DFT (r2SCAN) predicts that LiErMgWN$_4$ (Pc) has a bulk modulus K of 99 GPa.
r2SCAN+rVV10 predicts that Os$_4$Te$_3$Se$_5$ (R3) has a bulk modulus K of 161 GPa.
DFT (r2SCAN) gives LiSnS (C2/m) a bulk modulus K of 35 GPa.
DFT (r2SCAN) gives Mg$_8$TiSn$_7$N$_{16}$ (Pmc2$_1$) a bulk modulus K of 136 GPa.